First-principles data

compound & case & method & theoretical E$_{g}$ [eV] \\
\hline
B2 lithium auride & +3% biaxial (111) strain at constant perpendicular cell length & AM05 & 0.00 \\